Simulation summary

When hexagonal Sc3Zr3RuTe2 (space group P-62m) is calculated with DFT (r2SCAN), the unscreened Drude plasma energy is 2.55 eV, the smallest principal value of unscreened ħω_p is 1.35 eV, the lowest plasmon energy ħω_pl is 15.72 eV, the −Re(ε)/Im(ε) at a wavelength of 633 nm is 0.13, the solar absorptivity of the opaque material is 42 % and the visible light transmittance of a 10 nm film is 26 %.
When monoclinic SnSb2O3Br2 (space group P21/m) is calculated with r2SCAN+rVV10, the calculated E_gap is 2.6 eV.
When triclinic CsAg2CrCl8 (space group P-1) is calculated with r2SCAN+U+rVV10, the electron density-of-states effective mass is 12 m_0, the Nc at 300 K is 1.1e+21 cm^-3, the energy separation to the next conduction band of the same spin is 0.11 eV, the effective mass of a hole (m*h) is 4.9 m_0, the DOS effective mass m*_DOS (holes) is 7.9 m_0 and the effective DOS Nv (T = 300 K) is 5.6e+20 cm^-3.
We ran DFT (r2SCAN) on La2Ni4AuAs3 (space group P-4m2) and found that its E_form is -0.8 eV/atom.
When rhombohedral Sr2CaPd2Pt7 (space group R-3m) is calculated with DFT (r2SCAN), the density of states at the Fermi energy including spin-orbit interaction is 0.55 per eV per atom.
When rhombohedral Sc3Ni2 (space group R-3) is calculated with DFT (r2SCAN), the average Bader volume per Sc atom is 13.3 Å3 and the average Bader volume per Ni atom is 25.0 Å3.
We ran r2SCAN+U on MgCoF6 (space group P-31c) and found that its E_form is -2.5 eV/atom.
We ran DFT (r2SCAN) on tetragonal TaWMo6 (space group P4/mmm) and found that its resistivity–mean free path product along the worst axis is 11.7 ×10⁻¹⁶ Ω m².
We ran DFT (r2SCAN) on tetragonal Ti3TaFe2 (space group P4/mmm) and found that its real part of the dielectric function at 633 nm is 2.9 and its imaginary part of the relative permittivity at 633 nm is 26.
We ran DFT (r2SCAN) on recoil-free γ-ray resonance absorption by tin-119 in tetragonal Sr2Cu4SnAs3 (space group P-4m2) and found that its δ(Sn) relative to CaSnO3 or SnO2 is 2.23 mm/s, its quadrupole splitting (QS) at the Sn site is 2.25 mm/s, its Vzz(Sn) is -27.1 ×10²¹ V/m² and its asymmetry parameter η of the Sn EFG tensor is 0.00.
When monoclinic BiMgO3 (space group P21/c) is calculated with DFT (r2SCAN), the electron density-of-states effective mass is 2.2 m_0, the Nc at 300 K is 8.3e+19 cm^-3, the ΔE to next CB is 0.00 eV, the effective mass of a hole (m*h) is 2.2 m_0, the DOS effective mass m*_DOS (holes) is 4.9 m_0 and the effective DOS Nv (T = 300 K) is 2.8e+20 cm^-3.
We ran r2SCAN+rVV10 on monoclinic C2H2BNF4 (space group P21) (remark: elastically unstable) and found that its elastic constant C11 is 28.1 GPa, its elastic constant C12 is 17.3 GPa, its elastic constant C13 is 6.2 GPa, its elastic constant C22 is 27.7 GPa, its elastic constant C23 is 5.5 GPa and its elastic constant C33 is 28.1 GPa.
When Ba5SrAg2 (space group Immm) is calculated with DFT (r2SCAN), the volume is 51 Å3/atom.
We ran r2SCAN+rVV10 on monoclinic InSnS2Br (space group P21/m) and found that its intralayer electron effective mass is 0.35 m_0, its electron density-of-states effective mass is 1.1 m_0, its Nc at 300 K is 2.8e+19 cm^-3, its ΔE to next CB is 0.80 eV, its effective mass of a hole (m*h) is 1.7 m_0 and its hole mass mh along the layers is 1.4 m_0.
When A-site-ordered perovskite LaMn3Cr4O12 is calculated with hybrid DFT (HSE06), the calculated direct band gap is 3.31 eV.
When tetragonal Ta2NbW5 (space group I4/mmm) is calculated with DFT (r2SCAN), the Vzz(Ta) is 2.02 ×10²¹ V/m², the asymmetry parameter η of the Ta EFG tensor is 0.00, the absolute value of eQV_zz/h at the tantalum nucleus is 155 MHz, the highest zero-field quadrupole resonance frequency of the Ta nuclei is 33.2 MHz, the Vzz(Nb) is -1.45 ×10²¹ V/m² and the asymmetry parameter η of the Nb EFG tensor is 0.00.
When triclinic NaZnHP2O7 (space group P-1) is calculated with DFT (r2SCAN), the elastic constant C45 is 1.7 GPa, the elastic constant C46 is -2.1 GPa and the elastic constant C56 is 2.4 GPa.
When orthorhombic CaGeS2 (space group Pmc21) is calculated with DFT (r2SCAN), the absolute value of eQV_zz/h at the germanium nucleus is 62.2 MHz and the highest zero-field quadrupole resonance frequency of the Ge nuclei is 10.4 MHz.
When tetragonal Sr3Au (space group P4/mmm) is calculated with DFT (r2SCAN), the Au 5d orbital occupancy per atom is 9.9 and the Au 5d-band center vs. EF (occupied states) is -4.56 eV.
We ran r2SCAN+rVV10 on Ca2SnBi2 (space group P63/mmc) and found that its density of states at the Fermi energy including spin-orbit interaction is 0.14 per eV per atom.
We ran r2SCAN+U on monoclinic Cr2SnGeO8 (space group C2/m) and found that its Vzz(Cr) is -6.12 ×10²¹ V/m², its asymmetry parameter η of the Cr EFG tensor is 0.66, its absolute value of eQV_zz/h at the chromium nucleus is 22.2 MHz, its highest zero-field quadrupole resonance frequency of the Cr nuclei is 11.9 MHz, its Vzz(Sn) is 6.90 ×10²¹ V/m² and its asymmetry parameter η of the Sn EFG tensor is 0.88.
We ran DFT (r2SCAN) on monoclinic AuZnSb2 (space group Cm) and found that its E_form is 0.0 eV/atom.
We ran r2SCAN+U on hexagonal Ca5Cr3O12Cl (space group P63) and found that its absolute value of eQV_zz/h at the chlorine nucleus is 8.98 MHz and its highest zero-field quadrupole resonance frequency of the Cl nuclei is 4.49 MHz.
We ran DFT (r2SCAN) on monoclinic Li3AgPu2S6 (space group C2/m) and found that its magnetization is 0.39 T.
We ran DFT (r2SCAN) on orthorhombic ordered Ta2.2Nb0.8B4 (space group Immm) and found that its resistivity–mean free path product along the worst axis is 14.3 ×10⁻¹⁶ Ω m².
When orthorhombic LiP (space group P212121) is calculated with r2SCAN shifted to the HSE06 gap, the calculated E_onset − Eg is 0.22 eV, the direct absorption onset at α = 10 μm⁻¹ is 2.41 eV, the absorption coefficient at 589 nm from direct transitions is 5.0 per μm and the ideal solar cell efficiency η (thickness L = 0.5 μm, direct absorption) is 21.8 %.
When trigonal RbAgGa2Br8 (space group P-3) is calculated with r2SCAN+rVV10 shifted to the HSE06 gap, the direct absorption onset at α = 1 μm⁻¹ is 4.31 eV, the calculated E_onset − Eg is 0.57 eV, the direct absorption onset at α = 10 μm⁻¹ is 4.65 eV, the absorption coefficient at 589 nm from direct transitions is 0.00 per μm and the ideal solar cell efficiency η (thickness L = 0.5 μm, direct absorption) is 0.0 %.
When triclinic Pd4PtAg5 (space group P-1) is calculated with DFT (r2SCAN), the average Bader volume per Pd atom is 16.1 Å3, the average Bader volume per Pt atom is 18.2 Å3 and the average Bader volume per Ag atom is 15.5 Å3.
We ran DFT (r2SCAN) on orthorhombic K2PbGeO4 (space group Pmn21) and found that its calculated minimum vertical band gap in the presence of SOC is 3.45 eV.
We ran r2SCAN+rVV10 on rhombohedral AuSn4As3 (space group R3m) and found that its real part of the dielectric function at 633 nm is 8.2 and its imaginary part of the relative permittivity at 633 nm is 13.
We ran r2SCAN+rVV10 on rhombohedral Rb3La3US8 (space group R-3m) and found that its E_form is -2.1 eV/atom.
We ran DFT (r2SCAN) on tetragonal Ti3Mo2Au (space group P4/mmm) and found that its ⟨ε2^inter⟩ (800–2500 nm) is 54.